We ran RPBE on a near-interface Si dangling bond with three O back-bonds at SiO2/Si-strained Si0.5Ge0.5(001) (3.6 Å into the amorphous SiO2 from interface 2, total charge 0, reaction: Si-F + H2O → Si-OH + HF) (remark: one path at one site in one model; not checked against measurements) and found that its forward reaction barrier is 1.23 eV.
When an undercoordinated Si atom with three O neighbours near the interface in model 4 of SiO2 on Si(001) (3.3 Å into the amorphous SiO2 from interface 1, total charge +1, reaction: Si-H + H on an anion → bare Si + H2) is calculated with HSE06 hybrid DFT (remark: one path at one site in one model; this method missed its lab check), the forward reaction barrier is 1.04 eV, the back-reaction barrier, Eb,rev is 0.23 eV and the energy change of the reaction (products minus reactants) is 0.81 eV.
When an ordinary near-interface O atom in the Si4O5N2/Si(001) system (0.5 Å into the amorphous Si4O5N2 from interface 2, total charge +1, reaction: H in a bond of the channel → H on the interface's O) is calculated with HSE06 hybrid DFT (remark: one path at one site in one model; not checked against measurements), the forward reaction barrier is 1.54 eV, the back-reaction barrier, Eb,rev is 1.08 eV and the energy change of the reaction (products minus reactants) is 0.46 eV.
When a single O vacancy near where noncrystalline Al2O3 meets the (001) face of SnO (7.6 Å into the SnO from interface 1, total charge 0, reaction: the O vacancy + H2 → 2 H on its cations) is calculated with HISS (remark: one path at one site in one model; not checked against measurements), the forward reaction barrier is 0.42 eV, the back-reaction barrier, Eb,rev is 1.13 eV and the energy change of the reaction (products minus reactants) is -0.71 eV.
When a Si dangling bond (backed by one Ge, one O and one Si) near the interface of HfO2/SiO2 on Si0.5Ge0.5(001) strained to Si (0.4 Å into the Si0.5Ge0.5 from interface 4, the lower (001) face of Si0.5Ge0.5 against SiO2, total charge 0, reaction: Si• + H2O → Si-OH + H) is calculated with r2SCAN meta-GGA (remark: one path at one site in one model; the released atom ends up bonded, not free; more than one step, with one saddle converged; not checked against measurements), the forward reaction barrier is 1.38 eV and the back-reaction barrier, Eb,rev is 1.62 eV.
We ran r²SCAN+rVV10 on an O vacancy near the interface of SiO2 on the ±c polar faces of 4H-SiC (1.2 Å into the amorphous SiO2 from interface 2, the C face, (000-1), of 4H-SiC against SiO2, total charge 0, reaction: among the atoms of Si-Si + H2, a step that breaks H-H and forms Si-H and Si-H) (remark: one path at one site in one model; a more direct path may be much lower; not checked against measurements) and found that its forward reaction barrier is 0.83 eV and its back-reaction barrier, Eb,rev is 2.81 eV.
When an O dangling bond (backed by one Si) near the interface of amorphous SiO2 on monolayer MoS2 (1.1 Å into the amorphous SiO2 from interface 2, total charge 0, reaction: O-H + H′2 → O-H′ + HH′) is calculated with RPBE (remark: one path at one site in one model; the same calculation in HSE06 missed its lab check), the forward reaction barrier is 3.04 eV, the back-reaction barrier, Eb,rev is 2.98 eV and the energy change of the reaction (products minus reactants) is 0.06 eV.
We ran RPBE on an As dangling bond (backed by one As, one Ga and one In) near the interface of Al2O3 on As-terminated In0.5Ga0.5As(001) (1.4 Å into the In0.5Ga0.5As from interface 2, the lower As-terminated (001) face of In0.5Ga0.5As against Al2O3, total charge 0, reaction: among the atoms of As-Cl + H2O, a step that breaks As-Cl, Al-O, Al-O and O-H and forms As-O, O-H, O-Al, Al-Cl and Al-O) (remark: one path at one site in one model; a more direct path may be much lower; an end point may not be fully relaxed; more than one step, with one saddle converged; the path dips below its start; not checked against measurements) and found that its forward reaction barrier is 1.87 eV.